Simulation summary

aqueous cleavage of the Si-O bond of Si-OH at a corner of the cage Si4O6, whose other corners bear H (a cluster model of SiO2) by HF, plus 3 explicit H2O, etchant conc. 1 M, proceeding associatively
functional: ωB97M-V/SMD//B3LYP-D4
remark: this method missed its lab check
third-intermediate (adduct) electronic energy relative to the reactants at infinite separation: -57.5 kJ/mol
electronic energy of the fourth transition state relative to the separated reactants (Si-O breaks and H transfer): -24.6 kJ/mol

Ta in place of one Si atom in the top plane of the Si-terminated hexagonal MoSi2(10-11) surface
functional: r2SCAN+rVV10 on rescaled rev-vdW-DF2 geometries
remark: the same calculation in rev-vdW-DF2 missed its lab check on pure metals
E_f(Ta_Si) with respect to solid Ta and Si: 1.08 eV
segregation energy relative to the equivalent site 4.5 Å below the surface (negative if this site is favored): -0.69 eV

amorphous SiO2 with 4.1 OH groups/nm², N atom (in C6H20AlN3; bonded to 2 C and Al) of reacted Al(NMe2)3 (turned into C6H20AlN3 (with H2 from the slab, on O)), surface concentration Γ = 0.69 nm⁻²
functional: PBEsol ΔSCF on r2SCAN+rVV10 geometries
remark: not checked against measurements; one small patch, and a learned potential made the glass; the surface is metastable, as it has a lower form; other products may be lower
N 1s core-level shift (CLS) with respect to nitrogen bonded to 2 C and one Al in the free tris(dimethylamido)aluminium molecule: 0.17 eV

H at an interstitial site in amorphous In-Ga-Zn oxide (In:Ga:Zn = 2:1:3 at. ratio), sample #6 (162 atoms), Fermi level at the CBM, relative to ½H2
functional: DFT-r2SCAN
remark: a learned potential made the glass; the activation energy is too high, to judge by measurements
formation plus migration energy for long-range diffusion, from the lowest-energy site, charge state +1: -0.09 eV